First-principles data

Bi2 on S-deficient monolayer MoS2 (freestanding, one S vacancy per 16 top S sites), most favorable lying-down configuration by r2SCAN+rVV10 (remark: the flat form isn't level) => shortest intracluster Bi–Bi distance 2.99 Å, shortest adsorbate–S(surface) distance 2.53 Å, net atomic charge summed over the cluster, Bader method 0.46 e, net spin magnetisation of the cluster by Hirshfeld partitioning 0.0 μ_B, binding energy of the cluster to the surface, relative to the free cluster in the same frozen geometry (positive if bound) 1.96 eV